Calculated properties

Formula, Space group, System, Functional, Result
HfReSi, "P-62m, No. 189", -, PET-OMAD-S (machine-learned potential), E_form -0.8 eV per atom
CH4, "C2/c, No. 15", P = 4 GPa, PBEsol+D3, computed minimum vertical band gap 8.054 eV